First-principles data

[DFT-r2SCAN] TiMo [Pmmn]: formation energy = -0.09 eV atom⁻¹
[DFT-r2SCAN] Ti10Sb6P [P-31m]: D(E_F) with spin-orbit interaction = 0.59 per eV per atom
[DFT-r2SCAN] W5As4 [I4/m]: mean Bader effective charge Q_B of W = 0.53 e, mean Bader effective charge Q_B of As = -0.67 e
[DFT-r2SCAN] Mg4Rh2GeSi [P-6m2]: occupation n_4d per Rh atom = 8.7, normalized first moment of the occupied Rh 4d projected density of states about E_F = -2.78 eV, occupation n_4s per Ge atom = 1.6, normalized first moment of the occupied Ge 4s projected density of states about E_F = -9.13 eV, occupation n_4p per Ge atom = 3.5, normalized first moment of the occupied Ge 4p projected density of states about E_F = -3.32 eV
[DFT-r2SCAN] Pa2ZnAl3 [P63/mmc]: ε_1 at 633 nm = -8.6, ε″(633 nm) = 21
[r²SCAN+rVV10] C8H7BrN4 [Pca21]: V_zz(Br) = 73.5 ×10²¹ V/m², (V_xx − V_yy)/V_zz at the Br site = 0.11, Br quadrupolar coupling magnitude = 549 MHz, maximum bromine nuclear quadrupole resonance (NQR) frequency = 275 MHz
[DFT-r2SCAN] Zr2MnFe [P4/mmm]: DOS at the Fermi level = 1.16 per eV per atom
[DFT-r2SCAN] Y2MoO6 [P42/mnm]: electron effective mass in the ab plane = 3.5 m₀, electron m* (∥ c) = 1.6 m₀
[DFT-r2SCAN] MoNi12Ga3 [P4/mmm]: Mo 4d projected DOS at the Fermi level (states/eV per Mo atom) = 0.76, Ni 3d projected DOS at the Fermi level (states/eV per Ni atom) = 0.46, Ga 4s projected DOS at the Fermi level (states/eV per Ga atom) = 0.029, Ga 4p projected DOS at the Fermi level (states/eV per Ga atom) = 0.10
[r²SCAN+rVV10] BeSe2O5 [P-1]: energy spacing of the two uppermost valence bands = 0.34 eV
[r²SCAN+rVV10] Li3USn2Te6 [C2/m]: nearest-neighbour bond length d(Li–Te) = 3.00 Å, nearest-neighbour bond length d(U–Te) = 3.01 Å, nearest-neighbour bond length d(Sn–Te) = 3.12 Å
[DFT-r2SCAN] KPtGe2 [Cmcm]: ε_1 at 633 nm = -0.75, ε″(633 nm) = 12